First-principles data

| Formula | Space group | System | Method | Remark | Result |
|---|---|---|---|---|---|
| Si(100)-(2×1) passivated with one H per dimer atom (two per dimer) | - | etch step (*Si)2SiCl2 + Cl2(g) → (*Si)SiCl3 + *SiCl (Cl2 breaking the Si-Si back bond; once the site has reacted with 1 HCl), 1.18 nm² cell | ωB97M-V//r2SCAN+rVV10 | not checked against measurements | adsorption energy before reaction (negative if bound) -0.24 eV |
| NV | Fm-3m | in shear on (111) along [11-2], other stresses relaxed | r2SCAN meta-GGA | in r2SCAN the structure is unstable, or nearly so, even before it's strained | volume change (at 42% shear strain) 11.1 %; volume change (at 45.5% shear strain) 13.3 %; volume change (at 49% shear strain) 15.7 %; volume change (at 52.5% shear strain) 18.3 %; volume change (at 56% shear strain) 21.0 %; volume change (at 59.5% shear strain) 23.6 % |
| gas-phase fragmentation of the loose ion–neutral complex SeH(NiPr2)⁻ to H⁻ + Se(NiPr2) | - | - | ωB97M-V//ωB97X-D3(BJ) | not checked against measurements | dissociation energy at 0 K 2.46 eV |
| α-quartz SiO2 | P3221 | C on O's site next to a vacancy of O, net spin 0 μB at charge +2 and 1 μB at charge +1 | HSE06 hybrid DFT | an unsure charge correction; such values missed their lab check | relaxation energy (charge +2, from the geometry of charge +1) 1.09 eV; Huang Rhys factor (charge +2, from the geometry of charge +1) 26; effective phonon energy (charge +2, along the +2/+1 configuration coordinate) 32 meV; relaxation energy (charge +1, from the geometry of charge +2) 1.32 eV; Huang Rhys factor (charge +1, from the geometry of charge +2) 29; effective phonon energy (charge +1, along the +2/+1 configuration coordinate) 37 meV |
| a-In-Ga-O (cation ratio In:Ga = 2:1) | - | In atom (bonded to 6 O; 3.02 Å from the defect) at interstitial H (charge -1; as H on metal; nearest metals In at 1.8 Å, In at 1.9 Å, In at 2.9 Å, In at 3.0 Å and Ga at 3.7 Å) | HSE06 on r2SCAN geometries | such values missed their lab check, which had only other elements; a learned potential made the glass; usually not the lowest form at this charge | quadrupole coupling C_Q of ¹¹⁵In 183 MHz |
| C2H5 on EtCp-precovered Ir(111) (1.9 EtCp/nm²) | - | 1.61 nm² cell | rev-vdW-DF2 | - | shortest bond from adsorbate C to surface Ir 2.13 Å; longest C-H bond length within the adsorbate 1.11 Å; C-C bond length within the adsorbate 1.52 Å |
| interstitial O in amorphous In-Ga-Zn oxide (In:Ga:Zn = 2:3:1) | - | at a site where it rests at charge 0 as a peroxide ion, with O bonded to Ga at 1.90 Å, In at 2.16 Å, and O bonded to Ga at 1.94 Å, Zn at 2.18 Å | HISS | a learned potential made the glass; not checked against measurements, and a related check on crystals missed; a single hole may be bound too weakly; one site in one model; includes a lasting rearrangement of the glass | transition level below conduction band (0/-1) 1.21 eV; transition level below conduction band (-1/-2) 2.38 eV; transition level above valence band (0/-1) 2.36 eV; transition level above valence band (-1/-2) 1.19 eV |
| a-InGaZnO (In:Ga:Zn = 1:3:2) | - | O atom (bonded to 3 Ga; 3.76 Å from the defect) at interstitial H (charge +1; as a hydroxyl; nearest metals Ga at 2.4 Å, Zn at 2.6 Å, Ga at 2.7 Å, Ga at 2.9 Å and Zn at 3.0 Å) | r2SCAN meta-GGA | not checked against measurements; a learned potential made the glass; without the cell's charged background, about 0.2 eV higher per unit of positive charge; with the core hole its sign may differ | initial-state O 1s binding-energy shift (relative to its element's mean in the defect-free film) 0.32 eV; initial-state O 1s binding-energy shift (relative to the same atom without the defect) 0.21 eV |
| H at the Cu(111)/Al-terminated wurtzite AlN(0001) coincidence interface | - | one solute atom per 0.72 nm², matched at 13:9 surface cells, rotated by 13.9°, AlN strained by -2.2% and -2.2% | RPBE | the same calculation in r2SCAN missed its lab check; an idealized interface, with no sites tried inside the AlN; the conductor would break within itself first | Rice-Wang change in the work of separation per solute atom (negative if embrittling) (solute on the Cu fracture surface) -0.30 eV |
| a-In-Zn-O (cation ratio In:Zn = 2:1) | - | O atom (bonded to 3 In and 1 Zn; 2.99 Å from the defect) at interstitial H (charge -1; as H on metal; nearest metals Zn at 1.7 Å, In at 2.1 Å, In at 3.0 Å, Zn at 3.3 Å and In at 3.9 Å) | LAK on r2SCAN geometries | such values missed their lab check; a learned potential made the glass; usually not the lowest form at this charge | quadrupole coupling C_Q of ¹⁷O 3.05 MHz |
| breaking of the Si-N bond in a cluster model of SiCN, Si(NH2)3-N(CH3)SiH3, on reaction with H3PO4 in the aqueous phase | - | 3 further explicit waters, etchant at 1 mol/L, associative path | PBE0-D3(BJ)/SMD//B3LYP-D4 | this method missed its lab check; probably overstates the barrier, as another protonated group would leave first; ωB97M-V's Si-N barriers are far below those from measured etch rates | Gibbs energy barrier at 25 °C (largest rise from the reactants or any minimum reached first, even off the path) 50.7 kJ/mol; log10 of the Eyring rate per bond in s⁻¹ (25 °C, 1 mol/L of etchant) 3.9 |
| GaN | - | pair made of Fe replacing Ga and a N vacancy defect (Fe_Ga–Vac_N), net spin 4 μB at charge 0 and 3 μB at charge -1 | HSE06 + one-dimensional multiphonon theory | a real capture probably passes through an excited state; other routes probably dominate; such values missed their lab check badly, and real capture can be far faster | direct multiphonon capture cross-section at 450 K (hole capture at charge -1) 5.7e-23 cm²; direct multiphonon capture coefficient at 300 K (hole capture at charge -1) 3e-17 cm³/s; activation energy of the capture cross-section near 300 K (hole capture at charge -1) 0.16 eV |